{"formula": "TlSrRbCl6", "sg": "P312", "xc": "r2SCAN+D4", "volume [Å³/atom]": 34.2}